Calculated properties

pristine Co(0001), surface Co atom (bonded to H and 9 Co, and to S of the adsorbate; 0.2 Å above the adsorbate-free surface's top heavy atom) beside reacted MeSH (split into CH3S (on Co) and H (on Co)), surface coverage 1.19 nm⁻² | r²SCAN on r²SCAN+rVV10 geometries (remark: other products may be lower) | atoms-in-molecules (AIM) charge on Co in the ground state 0.17 e | q_Bader(Co) with the core hole (hole charge included) 0.04 e | m_spin at the Co site (ground state) 1.67 μ_B | site-resolved Co spin moment after core-hole creation 0.34 μ_B